Calculated properties

Task: estimate the PBE result for HfSi3Zr in Cc (-3.6% biaxial strain parallel to (001)).
Answer: density of states within about 0.2 eV of the Fermi level 0.455 states/eV per atom, energy relative to the unstrained cell 16.29 meV/atom and mean in-plane stress, positive in tension -3.395 GPa

Q: What does PBEsol give for AlAs6In5 in Cm (-3% axial strain in the [010] direction)?
A: The longest distance from As to its first shell of neighbours is 2.640 Å and the mean transverse strain is 0.859 %.